With DFT (r2SCAN), we obtain for V2O3 in Fddd (element: Li) a maximum strain on full Li insertion of 2.8 % and a Li intercalation capacity of 87 mAh/g.